compound; space group; case; method; remark; result; lab value
Cr2S3Se; No. 156; neutral missing Se atom (v_{Se}), 24-site supercell; rVV10; doubtful; "net spin magnetization integrated over the cell 3.996 μ_B; largest local magnetic moment (spin contribution) 1.511 μ_B"; -
Ti2Ag intermetallic; No. 139; (101) surface plane, d_slab = 11.3 Å; r2SCAN; -; density of states within about 0.2 eV of the Fermi energy 0.921 states/eV per atom; -
B8 barium oxide(11-20); -; d_slab = 7.5 Å; SCAN+rVV10; -; electron affinity χ 0.66 eV; BaO (Fm-3m): electron affinity 1.3 eV
V8Ru intermetallic; No. 139; (101) surface plane, d_slab = 5.6 Å; HISS; -; density of states within about 0.2 eV of the Fermi energy 0.711 states/eV per atom; -
Ta2Pt9In intermetallic; No. 123; neutral missing Pt atom (v_{Pt}) (site 2 of 4), 24-site supercell; PBEsol; -; density of states within about 0.4 eV of the Fermi energy 0.556 states/eV per atom; -
strontium tin telluride (SrSn2Te3); No. 12; (010) surface plane, d_slab = 13.7 Å; r2SCAN; -; computed min. direct gap 0.361 eV; -
CuZnBi; Cmcm; sheet, 1 layer; LDA; doubtful: it includes the strain energy of another functional's geometry; heat of formation 0.07 eV/atom; -
PtZnIn intermetallic; -; (110)-oriented slab, thickness ≈ 11 Å; LDA; -; electron work function 4.38 eV; -
Ir2AuZn3 intermetallic; No. 123; -; r2SCAN; -; "lattice constant a 3.092 Å; cell length c 8.877 Å"; -
Zr2Co2Al intermetallic; No. 71; (100) surface plane, d_slab = 4.0 Å; LDA; doubtful: it includes the strain energy of another functional's geometry; surface energy σ 2.11 J/m²; -
Ta3V3CrGa intermetallic; No. 146; -; r2SCAN; -; heat of formation -0.03 eV/atom; -
BeZn3S2Se2; Cmm2; neutral Zn vacancy (site 2 of 2), 32-atom cell; r2SCAN; -; "average nearest-neighbor outward relaxation at the defect site -0.056 Å; maximum host-atom displacement 0.110 Å"; -
rubidium strontium tin telluride (Rb2SrSnTe4); No. 121; (001) surface plane, d_slab = 15.9 Å; r2SCAN; -; ionization potential 5.41 eV; -
Bi2LiK2RbCs2; No. 160; -; MACE-MPA-0 (machine-learned potential); -; average volume per atom 43.8 Å3/atom; -
TiW2Mn intermetallic; No. 216; (110) surface plane, d_slab = 8.6 Å; rMS-RPBEl; -; "density of states within about 0.2 eV of the Fermi energy 0.841 states/eV per atom; spin polarization ratio near the Fermi energy -14.51 %; largest local magnetic moment (spin contribution) 2.806 μ_B"; -
lanthanum gold germanide (LaAu2Ge2); No. 129; -; PBEsol; -; density of states within about 0.4 eV of the Fermi energy 0.354 states/eV per atom; -
scandium zirconium tin nitride (Sc3ZrSn2N2); No. 156; Mo incorporated on the Zr sublattice (Mo_{Zr}), 1-in-4 replacement; r2SCAN+SOC; doubtful: it includes the strain energy of another functional's geometry; substitution energy E_sub 2.41 eV; -
cadmium oxide; No. 186; neutral missing Cd atom (v_{Cd}) (site 1 of 2), 32-site supercell; HSE03; -; "computed largest eigenvalue gap in the neighborhood of the Fermi level 0.385 eV; computed highest occupied to lowest unoccupied eigenvalue gap 0.054 eV; largest local magnetic moment (spin contribution) 0.526 μ_B"; undoped CdO (phase not stated): band gap 0.84 eV (indirect)
Sc4Co6InGa intermetallic; No. 164; -; SOGGA; -; heat of formation -0.36 eV/atom; -
MgBe3Po4; P-43m; -; r2SCAN; -; "directionally averaged hole effective mass (harmonic mean) 0.224 m0; shear modulus (VRH average) 23.43 GPa; modulus of elasticity (Hill average) 59.82 GPa; energy relative to the composition-weighted average of BePo and MgPo in their F-43m forms 59.76 meV atom⁻¹; Poisson's ratio from the Hill-averaged bulk and shear moduli 0.277; longitudinal wave velocity of the polycrystalline aggregate 3.403 km/s"; -
Hf6TiMnPd4 intermetallic; No. 107; -; AM05; not the ground state; "density of states within about 0.4 eV of the Fermi energy 0.839 states/eV per atom; spin polarization ratio near the Fermi energy 12.86 %; largest local magnetic moment (spin contribution) 3.253 μ_B"; -
rhodochrosite (MnCO3); R-3c; neutral C vacancy, 40-atom cell; r2SCAN+rVV10; -; "net spin magnetization integrated over the cell 2 μ_B; largest local magnetic moment (spin contribution) 4.565 μ_B"; -
titanium silicide (Ti2Si); No. 189; (10-10) surface plane, d_slab = 11.8 Å; r2SCAN; -; "mean NN distance 2.562 Å; film thickness t from the outermost nuclear positions 10.25 Å; separation of the closest pair of atoms 2.498 Å"; -
vanadium monoxide(001); No. 129; d_slab = 4.5 Å; PBEsol; -; magnetic moment per atom 1.12 Bohr magnetons per atom; -
Sc3Zn2In intermetallic; No. 123; W incorporated on the Sc sublattice (W_{Sc}) (8-fold site), 1-in-12 replacement; PBEsol; -; substitution energy E_sub 2.11 eV; -
sodium calcium silver bromide (NaCa2AgBr6); No. 146; Lu incorporated on the Ca sublattice (Lu_{Ca}) (site 1 of 2), 1-in-6 replacement; r2SCAN; -; "lattice constant a 7.373 Å; cell length c 19.46 Å; average of the 6 shortest interatomic distances from the doping site 2.753 Å; relative change in volume per atom 0.355 %"; -
ThOHCl; No. 166; -; LDA; -; computed energy gap 3.56 eV; -
CsClF(110); No. 139; d_slab = 12.0 Å; vdW-DF2; -; ionization potential 6.12 eV; -
TiNb2Mo; F-43m; (110) surface, 9.1 Å film; r2SCAN+rVV10; -; density of states within about 0.2 eV of the Fermi energy 1.257 states/eV per atom; -
scandium rhodium cobalt boride (ScRh2CoB); No. 123; -; LDA; -; "density of states within about 0.4 eV of the Fermi energy 0.711 states/eV per atom; spin polarization ratio near the Fermi energy -34.99 %; largest local magnetic moment (spin contribution) 0.697 μ_B"; -
radium chromium sulfide (RaCrS2); -; (001)-oriented slab, slab thickness of about 9 Å, surface indexed in the ordered cell; PBEsol; -; computed energy gap 0.00 eV; -
nickel germanide (Ni3Ge2); No. 166; (0001) surface plane, d_slab = 12.2 Å; SevenNet-l3i5 (machine-learned potential); -; surface energy σ 1.43 J/m²; -